First-principles data

Crystal & Space group & Functional & m$_{e}$* in the ab plane [m0] & c-axis electron effective mass [m0] \\
\hline
tetragonal LiBiO$_{2}$ & P4/nmm & r2SCAN+rVV10 & 0.16 & 1.7 \\